Calculated properties

β-TaNO
functional: vdW-DF-cx
calculated band-gap energy: 1.8 eV
experimental value: band gap = 2.5 eV

Al2TaNbO8 [Cm]
functional: PBE0
calculated band-gap energy: 5.4 eV

Pt2Ni3 [C2/m], (001) surface, 8.4 Å film
functional: vdW-DF-cx
calculated band-gap energy: 0.0 eV

rock-salt NaCl [Fm-3m]
functional: LAK
calculated band-gap energy: 6.1 eV
experimental value: band gap = 8.6 eV (298 K)